{"formula": "Li + Ca system (two neutral atoms in free space)", "case": "lowest electronic state found, spin-unrestricted", "xc": "scalar-relativistic CCSD(T)", "remark": "unlike r2SCAN's", "N↑ − N↓ at 0.7 Å separation": 1, "N↑ − N↓ at 1.1 Å separation": 1, "N↑ − N↓ at 1.2 Å separation": 1, "N↑ − N↓ at 1.3 Å separation": 1, "N↑ − N↓ at 1.4 Å separation": 1, "N↑ − N↓ at 1.5 Å separation": 1}
{"formula": "an isolated pair of neutral Mg and Ru atoms", "case": "lowest electronic state found, spin-unrestricted", "xc": "scalar-relativistic r²SCAN", "remark": "spin-contaminated, so the true ground state's may differ", "N↑ − N↓ at 0.6 Å separation": 0.00, "N↑ − N↓ at 0.7 Å separation": 0.00}
{"formula": "Cd + Au system (two neutral atoms in free space)", "case": "lowest electronic state found, spin-unrestricted", "xc": "scalar-relativistic LDA", "remark": "unlike r2SCAN's", "N↑ − N↓ at 0.5 Å separation": 3, "N↑ − N↓ at 1 Å separation": 1, "N↑ − N↓ at 1.1 Å separation": 1}
{"formula": "Sb + Lu system (two neutral atoms in free space)", "case": "lowest electronic state found, spin-unrestricted", "xc": "scalar-relativistic ωB97M-V", "remark": "unlike r2SCAN's", "N↑ − N↓ at 1.3 Å separation": 0.00, "N↑ − N↓ at 1.4 Å separation": 0.00}
{"formula": "Ne + Hg system (two neutral atoms in free space)", "case": "lowest electronic state found, spin-unrestricted", "xc": "scalar-relativistic r²SCAN", "N↑ − N↓ at 2 Å separation": 0.00, "N↑ − N↓ at 2.2 Å separation": 0.00, "N↑ − N↓ at 2.4 Å separation": 0.00, "N↑ − N↓ at 2.6 Å separation": 0.00, "N↑ − N↓ at 2.8 Å separation": 0.00, "N↑ − N↓ at 3 Å separation": 0.00}
{"formula": "Al + Sr system (two neutral atoms in free space)", "case": "lowest electronic state found, spin-unrestricted", "xc": "scalar-relativistic r²SCAN", "N↑ − N↓ at 0.5 Å separation": 1, "N↑ − N↓ at 0.6 Å separation": 1, "N↑ − N↓ at 0.7 Å separation": 1, "N↑ − N↓ at 0.8 Å separation": 3, "N↑ − N↓ at 0.9 Å separation": 3, "N↑ − N↓ at 1 Å separation": 3}
{"formula": "an isolated pair of neutral Te and Au atoms", "case": "lowest electronic state found, spin-unrestricted", "xc": "scalar-relativistic r²SCAN", "N↑ − N↓ at 0.9 Å separation": 1, "N↑ − N↓ at 1 Å separation": 1, "N↑ − N↓ at 1.1 Å separation": 1, "N↑ − N↓ at 1.2 Å separation": 1, "N↑ − N↓ at 1.3 Å separation": 1, "N↑ − N↓ at 1.4 Å separation": 1}
{"formula": "P + Os system (two neutral atoms in free space)", "case": "lowest electronic state found, spin-unrestricted", "xc": "scalar-relativistic r²SCAN", "N↑ − N↓ at 1.2 Å separation": 1, "N↑ − N↓ at 1.3 Å separation": 1, "N↑ − N↓ at 1.4 Å separation": 1, "N↑ − N↓ at 1.5 Å separation": 1, "N↑ − N↓ at 1.6 Å separation": 1, "N↑ − N↓ at 1.8 Å separation": 1}
{"formula": "Rb + Te system (two neutral atoms in free space)", "case": "lowest electronic state found, spin-unrestricted", "xc": "scalar-relativistic r²SCAN", "N↑ − N↓ at 1.3 Å separation": 1, "N↑ − N↓ at 1.4 Å separation": 1, "N↑ − N↓ at 1.5 Å separation": 1, "N↑ − N↓ at 1.6 Å separation": 1, "N↑ − N↓ at 1.8 Å separation": 1, "N↑ − N↓ at 2 Å separation": 1}
{"formula": "Ne + Br system (two neutral atoms in free space)", "case": "lowest electronic state found, spin-unrestricted", "xc": "scalar-relativistic r²SCAN", "N↑ − N↓ at 1 Å separation": 1, "N↑ − N↓ at 1.1 Å separation": 1, "N↑ − N↓ at 1.2 Å separation": 1, "N↑ − N↓ at 1.3 Å separation": 1, "N↑ − N↓ at 1.4 Å separation": 1, "N↑ − N↓ at 1.5 Å separation": 1}
{"formula": "an isolated pair of neutral Kr and Hf atoms", "case": "lowest electronic state found, spin-unrestricted", "xc": "scalar-relativistic r²SCAN", "remark": "spin-contaminated, so the true ground state's may differ", "N↑ − N↓ at 2 Å separation": 2, "N↑ − N↓ at 2.2 Å separation": 2, "N↑ − N↓ at 2.4 Å separation": 2}
{"formula": "Be + Mg system (two neutral atoms in free space)", "case": "lowest electronic state found, spin-unrestricted", "xc": "scalar-relativistic r²SCAN", "N↑ − N↓ at 0.05 Å separation": 2, "N↑ − N↓ at 0.07 Å separation": 2, "N↑ − N↓ at 0.1 Å separation": 2, "N↑ − N↓ at 0.125 Å separation": 2, "N↑ − N↓ at 0.15 Å separation": 2, "N↑ − N↓ at 0.2 Å separation": 2}
{"formula": "an isolated pair of neutral B and Ne atoms", "case": "lowest electronic state found, spin-unrestricted", "xc": "scalar-relativistic Hartree-Fock", "remark": "unlike r2SCAN's", "N↑ − N↓ at 0.07 Å separation": 3, "N↑ − N↓ at 0.1 Å separation": 3, "N↑ − N↓ at 0.125 Å separation": 3}
{"formula": "Co + Te system (two neutral atoms in free space)", "case": "lowest electronic state found, spin-unrestricted", "xc": "scalar-relativistic PBE0", "remark": "unlike r2SCAN's", "N↑ − N↓ at 1.2 Å separation": 1}
{"formula": "Cr + Zn system (two neutral atoms in free space)", "case": "lowest electronic state found, spin-unrestricted", "xc": "scalar-relativistic Hartree-Fock", "remark": "unlike r2SCAN's", "N↑ − N↓ at 0.5 Å separation": 4, "N↑ − N↓ at 0.6 Å separation": 4, "N↑ − N↓ at 1 Å separation": 4, "N↑ − N↓ at 1.1 Å separation": 6, "N↑ − N↓ at 1.2 Å separation": 6, "N↑ − N↓ at 1.3 Å separation": 6}
{"formula": "Ru + Ba system (two neutral atoms in free space)", "case": "lowest electronic state found, spin-unrestricted", "xc": "scalar-relativistic PBE0", "remark": "unlike r2SCAN's", "N↑ − N↓ at 0.7 Å separation": 2}